tetragonal (P42/nmc) Hf0.5Zr0.5O2 with Al on 3.12% of the cation sites and H on 1.56% of the anion sites, stress-free, one quasi-random Zr16Hf15AlO63H cell / r2SCAN+rVV10 (remark: not checked against measurements) / calculated band gap (counting any defect levels) 4.7 eV
a parallel bilayer of CdI2-type ZnCl2 on PtS2 in AbC BcA stacking, sites lettered from the bottom, anions in capitals, strained to a common lattice / HSE06 on r2SCAN+rVV10 geometries (remark: not checked against measurements) / calculated band gap 2.7 eV
polar o-phase ZrO2 (Pca21, No. 29) with anion-site fractions of 3.12% N and 3.12% H, unstressed, Zr32O60N2H2 simulation cell, polarization switching of 32 f.u. along the lowest unconstrained path identified / HSE06 on r2SCAN+rVV10 geometries / calculated band gap (at the transition state) 5.0 eV
a bilayer of HfSSe (Se-Hf-S from the bottom) on SnS2 in AbC AbC stacking, sites lettered from the bottom, anions in capitals, strained to a common lattice / rev-vdW-DF2 (remark: not checked against measurements) / calculated band gap 0.5 eV
tetragonal (P42/nmc) HfO2 with La on 3.12% of the cation sites and P on 3.12% of the cation sites, stress-free, one quasi-random Hf30LaPO64 cell / HSE06 on r2SCAN+rVV10 geometries (remark: not checked against measurements; the tetragonal cell is distorted, and is tetragonal only on average) / calculated band gap (counting any defect levels) 6.3 eV
polar orthorhombic (Pca21) HfO2 with La on 6.25% of the cation sites and H on 3.12% of the anion sites, stress-free, one quasi-random Hf30La2O62H2 cell / HSE06 (remark: not checked against measurements) / calculated band gap (counting any defect levels) 5.8 eV
rock salt-type Al0.67Sc0.33N:Mg,Hf (4.17% Mg, 4.17% Hf, relative to all cations), stress-free, Al28Sc16Hf2Mg2N48 SQS supercell, one configuration / HSE06 on r2SCAN+rVV10 geometries (remark: this method missed its lab check) / calculated band gap (counting any defect levels) 2.4 eV
antipolar orthorhombic (Pbca) ZrO2 with Ga on 6.25% of the cation sites and compensating vacancies on 1.56% of the O sites, clamped to the polar phase's (001) plane at +1% biaxial strain, in its own lowest orientation, one quasi-random Zr30Ga2O63 cell / HSE06 on r2SCAN+rVV10 geometries (remark: not checked against measurements) / calculated band gap (counting any defect levels) 5.2 eV
antipolar Pbca phase of ZrO2 with Mg and W substituted on 6.25% and 6.25% of the cation sites, respectively, stress-free, Zr28Mg2W2O64 SQS supercell, one configuration / r2SCAN+rVV10 (remark: not checked against measurements) / calculated band gap (counting any defect levels) 3.0 eV
polar orthorhombic (Pca21) HfO2 with Sc on 6.25% of the cation sites and Mo on 3.12% of the cation sites, stress-free, Hf29Sc2MoO64 SQS supercell, one configuration / LDA (remark: not checked against measurements) / calculated band gap (counting any defect levels) 1.9 eV
wurtzite ZnO with Al on 8.33% of the cation sites and compensating vacancies on 4.17% of the cation sites, stress-free, one quasi-random Zn42Al4O48 cell / r2SCAN (remark: the same calculation in HSE06 missed its lab check) / calculated band gap (counting any defect levels) 1.2 eV
lutetium-doped HfO2 in the polar Pca2_1 phase, Lu on 6.25% of cation sites with compensating V_O on 1.56% of O sites, (001) epitaxial film, biaxial strain of 0%, alloy modelled by one Hf30Lu2O63 SQS, spatially uniform switching via a tetragonal structure / HSE06 on r2SCAN+rVV10 geometries / calculated band gap (at the transition state) 5.5 eV
B3-type GaN with cation-site occupancies of 16.7% Be and 16.7% Hf, stress-free, Ga32Be8Hf8N48 SQS supercell, one configuration / HSE06 on r2SCAN+rVV10 geometries (remark: this method missed its lab check) / calculated band gap (counting any defect levels) 3.5 eV
SrTiO3-based perovskite alloy with 6 Ba on the Sr sublattice and 6 Hf on the Ti sublattice per 8 formula units, one quasirandom arrangement, vanishing stress tensor, sp. gr. Cm / r2SCAN+rVV10 (remark: not checked against measurements) / calculated band gap 3.3 eV
antipolar orthorhombic (Pbca) Hf0.5Zr0.5O2 with La on 6.25% of the cation sites and W on 3.12% of the cation sites, stress-free, one quasi-random Zr15Hf14La2WO64 cell / r2SCAN+rVV10 (remark: not checked against measurements) / calculated band gap (counting any defect levels) 2.9 eV
a CuInP2S6-type monolayer of AgAlP2S6, relaxed from a polar start, dipole pointing up / LDA (remark: not checked against measurements; it has no polar well) / calculated band gap 2.0 eV
polar Pca2₁ phase of ZrO2 with 6.25 cat.% Sc and H on 3.12% of anion sites, σ = 0, one Zr30Sc2O62H2 SQS supercell, coherent polarization reversal with polar/spacer layer exchange / HSE06 on r2SCAN+rVV10 geometries (remark: the band's highest image may be no saddle; another path to the same state is lower) / calculated band gap (at the transition state) 5.9 eV
antipolar Pbca phase of HfO2 with Sc and Mo substituted on 12.5% and 6.25% of the cation sites, respectively, stress-free, Hf26Sc4Mo2O64 SQS supercell, one configuration / r2SCAN (remark: not checked against measurements) / calculated band gap (counting any defect levels) 2.0 eV
wurtzite AlN:O with 6.25% anion-site substitution and 2.08% of cation sites vacant for charge compensation, (0001) film at -1% biaxial strain, Al47N45O3 cell, uniform polarization reversal through the layered hexagonal structure / HSE06 on r2SCAN+rVV10 geometries / calculated band gap (at the transition state) 5.0 eV
12-formula-unit cell of α-PbO2-phase TiO2 containing 2 Mg and 4 Sb in place of Ti atoms, energetically preferred among sampled configurations, mechanically free, P1 structure / HSE06 on r2SCAN+rVV10 geometries (remark: not checked against measurements; the α-PbO2-type cell's phonons weren't tested) / calculated band gap 4.1 eV
La-doped antipolar orthorhombic Pbca ZrO2 with 12.5% La on the cation sites and 3.12% charge-compensating O vacancies on the O sites, epitaxially strained to the (001) plane of the polar phase at -2% biaxial strain, in its own lowest-energy orientation, single Zr28La4O62 SQS / HSE06 on r2SCAN+rVV10 geometries (remark: not checked against measurements) / calculated band gap (counting any defect levels) 5.1 eV
AbA–BcB–AbA–CaC–BcB–CaC-stacked 6-layer MoS2 slab, stacking notation starts at the bottom, capitals mark anions / r2SCAN+rVV10 (remark: not checked against measurements) / calculated band gap 1.0 eV
antipolar orthorhombic (Pbca) HfO2 with Ti on 12.5% of the cation sites, clamped to the polar phase's (111) plane at 0% biaxial strain, in its own lowest orientation, one quasi-random Hf28Ti4O64 cell / HSE06 on r2SCAN+rVV10 geometries (remark: not checked against measurements) / calculated band gap (counting any defect levels) 4.6 eV
wurtzite-structure AlN containing 8.33 at.% magnesium and 8.33 at.% titanium relative to total cations, uniform switching path through layered-hexagonal, (0001) film, ε_biax = -2%, one quasirandom Al40Mg4Ti4N48 cell / HSE06 on r2SCAN+rVV10 geometries / calculated band gap (at the transition state) 2.3 eV
layered hexagonal (held flat) ZnO with Cd on 25% of the cation sites, clamped to the wurtzite phase's (0001) plane at +1% biaxial strain, one quasi-random Zn36Cd12O48 cell / HSE06 on r2SCAN+rVV10 geometries (remark: this method missed its lab check) / calculated band gap (counting any defect levels) 2.3 eV
polar orthorhombic (Pca21) Hf0.5Zr0.5O2 with Ba on 3.12% of the cation sites and compensating vacancies on 1.56% of the O sites, clamped to the polar phase's (001) plane at -3% biaxial strain, in its own lowest orientation, one quasi-random Zr16Hf15BaO63 cell / r2SCAN+rVV10 (remark: not checked against measurements) / calculated band gap (counting any defect levels) 4.4 eV
(111)-oriented BaTiO3/BaZrO3 perovskite superlattice, 1 and 1 cation planes in turn, stress-free, space group Fm-3m / DD-PBE0 on r2SCAN+rVV10 geometries (remark: not checked against measurements) / calculated band gap 4.0 eV
Ti-doped layered hexagonal ZnO with charge-compensating cation vacancies (Ti on 4.17%, vacancies on 4.17% of cation sites), layers held flat, stress-free, Zn44Ti2O48 SQS supercell, one configuration / PBEsol (remark: the same calculation in HSE06 missed its lab check) / calculated band gap (counting any defect levels) 1.1 eV
GaN with dual cation substitution by Ca (8.33%) and Ti (8.33%) in the layered-hexagonal (h-BN-type) phase, layers held planar, wz (0001) in-plane lattice, ε∥ = +2%, 1 SQS, Ga40Ca4Ti4N48 / HSE06 on r2SCAN+rVV10 geometries (remark: this method missed its lab check) / calculated band gap (counting any defect levels) 2.7 eV
Sn-alloyed polar Pca2₁ ZrO2 with Sn on 6.25% of cation sites, (001) thin film under 0% biaxial strain, one quasirandom Zr30Sn2O64 supercell / HSE06 on r2SCAN+rVV10 geometries (remark: not checked against measurements) / calculated band gap (counting any defect levels) 5.3 eV
lanthanum-doped ZrO2 in the polar Pca2_1 phase, La on 6.25% of cation sites with compensating V_O on 1.56% of O sites, epitaxially strained to the (001) plane of the polar phase at +3% biaxial strain, in its own lowest-energy orientation, single Zr30La2O63 SQS / HSE06 on r2SCAN+rVV10 geometries (remark: not checked against measurements) / calculated band gap (counting any defect levels) 5.0 eV
bilayer van der Waals heterostructure of MgCl2 on PtSe2 in the antiparallel AbC AcB configuration, stacking listed bottom to top, anions in uppercase, layers strained to a common in-plane lattice constant / rev-vdW-DF2 (remark: not checked against measurements) / calculated band gap 1.3 eV